According to DFT (r2SCAN), V4CrRh (P4/nmm, No. 129) has a site magnetic moment (max.) of 1.61 Bohr magnetons, a spontaneous magnetization of 0.09 T and a Fermi-level spin polarization magnitude of 42 %.
According to DFT (r2SCAN), LaAu2InO4 (P4mm, No. 99) has a D_calc of 9.20 g cm⁻³, a decomposition energy (negative if stable) of 350 meV per atom, an E_coh of 4.56 eV atom⁻¹ and an electronic density of states at the Fermi level N(EF) of 0.11 per eV per atom.
According to DFT (r2SCAN), Ni2Pd6Sb (Immm) has a D_calc of 11.01 g cm⁻³, an E_coh of 4.17 eV atom⁻¹ and an electronic density of states at the Fermi level N(EF) of 0.619 per eV per atom.
At the DFT (r2SCAN) level, CaFeTe2 (R-3m) shows a D_calc of 5.32 g cm⁻³ and an E_coh of 3.63 eV atom⁻¹.
At the r2SCAN+U+rVV10 level, W2MoO7 (P2/c) shows a V/N of 11.7 A^3/atom.
At the DFT (PBEsol) level, Hf3V2C2 (I4/mmm, No. 139) shows a shear modulus of elasticity of 96 GPa and an E-modulus of 241 GPa.
According to r2SCAN+U, TlRuO4 (P-1, No. 2) has a D_calc of 8.32 g cm⁻³ and a decomposition energy (negative if stable) of 53 meV per atom.
According to DFT (r2SCAN), Pt3Ge5 (P21/c, No. 14) (no spin) has a formation enthalpy of -0.37 eV atom⁻¹.